Calculated properties

With r²SCAN, we obtain for the Ni_Al defect in wurtzite AlN [P6₃mc] (charge -2, 1 unpaired electron) a Ni off-centering distance d_off of 0.29 Å.